DFT results

Calculations on Cu on In's site in bixbyite In2O3 (Ia-3) (on the In site with 6 O neighbours at a mean 2.19 Å, net spin 2 μB at charge 0 and 1 μB at charge -1, in a metastable form at charge 0) with DD-r2SCAN (remark: from an extrapolated curve; such barriers missed their lab check, and real ones can be far lower) yield a classical barrier to electron trapping by the defect in charge state 0, from configuration-coordinate curves of 0.09 eV.

Calculations on the reaction Hf(CH3)3* + F* → Hf vacancy + HfF(CH3)3(g) at a top Hf atom (originally bonded to 6 F) on amorphous form of HfF4 (simulation cell with a 1.39 nm² cross-section parallel to the surface) with rev-vdW-DF2//r2SCAN+rVV10 (remark: not checked against measurements; one site of one small amorphous model) yield a ΔE_des of the etch product of 1.84 eV.